Calculated properties

Si0.5Ge0.5(100)-(2×1), with one Cl on each dimer atom, etch step (*Ge)GeCl3 + Cl(g) → *Ge• + GeCl4(g) (Cl• breaking the last Ge-Ge back bond; once the site has reacted with 2 Cl2), at a site where one Ge atom starts bonded to Cl at 2.17, Cl at 2.17, Cl at 2.18, Ge at 2.57 Å, 1.22 nm² cell by transition-state theory on HSE06-D3(BJ)//r2SCAN+rVV10 with a ωB97M-V cluster correction (remark: r2SCAN+rVV10 missed its lab check on barriers; a lower path may exist; includes the strain of a crowded layer; one random arrangement of the alloy; semilocal DFT tends to lower or remove radicals' barriers) → log10 of the unimolecular rate constant in s⁻¹ at 25 °C, adsorbed state to transition state 2.8, log10 of the unimolecular rate constant in s⁻¹ at 250 °C, adsorbed state to transition state 6.9
Cl-terminated Si(111) with one Cl per top-layer Si atom, etch step (*Si)2SiCl2 → the surface without it + SiCl2(g) (SiCl2 leaving; once the site has reacted with 1 HCl), 1.15 nm² cell by transition-state theory on r2SCAN+rVV10 (remark: this method missed its lab check on barriers; includes the strain of a crowded layer; the products lie above the transition state) → log10 k for crossing the barrier at 25 °C (k in s⁻¹) -17.6, log10 k for crossing the barrier at 250 °C (k in s⁻¹) -3.8, log10 k for crossing the barrier at 600 °C (k in s⁻¹) 3.6
amorphous SiO2 with a surface OH concentration of 4.1 per nm², reaction O-H* + Si(OMe)4 → O-Si(OMe)3* + MeOH (first ligand exchange), 1.45 nm² cell by transition-state theory on ωB97M-V//r2SCAN+rVV10 with a CCSD(T) cluster correction (remark: r2SCAN+rVV10 missed its lab check on barriers; a higher saddle may lie on the way; one patch of a glass that a learned potential made) → log10 of the rate coefficient in s⁻¹ for crossing the barrier out of the adsorbed state at 100 °C -6.1, log10 of the rate coefficient in s⁻¹ for crossing the barrier out of the adsorbed state at 200 °C -2.2, log10 of the rate coefficient in s⁻¹ for crossing the barrier out of the adsorbed state at 300 °C 0.3, log10 of the rate coefficient in s⁻¹ for crossing the barrier out of the adsorbed state at 400 °C 2.1